Calculated properties

Q: What does RPBE give for N diffusion along the Σ13 (320)[001] symmetric tilt grain boundary in fcc Cu (remark: the same calculation in r2SCAN missed its lab check)?
A: The segregation energy from its most stable site in bulk Cu (negative if bound) is -0.59 eV.